{"formula": "HfTaN", "sg": "P4/nmm", "xc": "r²SCAN", "D_calc [g/cm^3]": 14.69, "ΔE vs. competing phases [meV per atom]": 48, "cohesive energy of the solid [eV atom⁻¹]": 7.60, "density of states at the Fermi level [per eV per atom]": 0.44}
{"formula": "Hf2 N10 Ti7 V1", "sg": "Pm", "xc": "r²SCAN", "net magnetization [Bohr magnetons per atom]": 0.0}
{"formula": "Ge3 Sc1 Zr2", "sg": "Cmcm", "case": "(113) surface plane", "xc": "r²SCAN", "E_surf [J/m2]": 1.2}
{"formula": "Cu1 Ni1 O4 V1", "sg": "Imma", "xc": "r²SCAN+rVV10", "atomic volume [Å3/atom]": 10}
{"formula": "Cs8 H1 O3", "sg": "R-3m", "xc": "r²SCAN+rVV10", "maximum local magnetic moment [Bohr magnetons]": 0.01, "μ0M [T]": 0.02, "absolute spin polarisation at the Fermi level [%]": 27}
{"formula": "La1 Li1 O3", "sg": "P2_1/c", "xc": "r²SCAN", "net magnetization [Bohr magnetons per atom]": 0.0}
{"formula": "Bi1 Cu1 Se2", "sg": "Pnma", "xc": "r²SCAN", "net magnetization [Bohr magnetons per atom]": 0.0}
{"formula": "Ag1 Ge20 O36", "sg": "P-1", "xc": "r²SCAN", "net magnetization [Bohr magnetons per atom]": 0.0}
{"formula": "C1 Cu2 Si1 W3", "sg": "Fd-3m", "case": "(211) surface plane", "xc": "r²SCAN", "E_surf [J/m2]": 2.9}
{"formula": "TaNb", "sg": "P42/mmc", "case": "(201) surface", "xc": "r²SCAN", "work function [eV]": 4.0}
{"formula": "orthorhombic NaTaO3", "sg": "Pnma", "xc": "HSE", "theoretical minimum direct band gap [eV]": 4.17, "D_calc [g/cm^3]": 7.12, "ΔE vs. competing phases [meV per atom]": -51, "measured": "band gap = 4.0 eV (perovskite, powder, solid-state synthesis at 850 °C), density = 7.119 g/cm³ (perovskite type, X-ray cell volume)"}
{"formula": "Ca1 Hg1 Mo2 O8", "sg": "P2_1/c", "xc": "r²SCAN+rVV10", "D_calc [g/cm^3]": 5.98, "ΔE vs. competing phases [meV per atom]": 36, "cohesive energy of the solid [eV atom⁻¹]": 5.29}
{"formula": "Na2 Se2 Zn1", "sg": "Ibam", "case": "(010) surface plane", "xc": "r²SCAN", "IP [eV]": 5.0}
{"formula": "Ac2 Fr1 Sb1 Te2", "sg": "P-3m1", "case": "(0001) surface plane", "xc": "r²SCAN+rVV10", "ionization energy (IE) calculated with a semilocal XC functional [eV]": 1.97, "electron affinity (semilocal DFT) [eV]": 0.82}
{"formula": "Cd2 Ga2 Te5", "sg": "C2", "xc": "r²SCAN+rVV10", "bulk modulus K [GPa]": 32}
{"formula": "MgZrRh2", "sg": "P4/mmm", "xc": "r²SCAN", "D_calc [g/cm^3]": 8.17, "ΔE vs. competing phases [meV per atom]": 29, "cohesive energy of the solid [eV atom⁻¹]": 5.39, "density of states at the Fermi level [per eV per atom]": 0.30}